Computed values

We ran r2SCAN+rVV10 with HSE06 band edges on rhombohedral AlF3(11-20) covered by rock-salt HoAs(100) (remark: this method failed a lab check: a barrier's change between two metals on one substrate; 4f levels left out) and found that its electron barrier is 3.01 eV and its hole barrier is 7.74 eV.

We ran r2SCAN+rVV10 with HSE06 band edges on I4/mmm In(110) on Fmmm Cs2P3(111) (remark: this method failed a lab check: a barrier's change between two metals on one substrate) and found that its electron barrier is 1.08 eV and its hole barrier is 0.309 eV.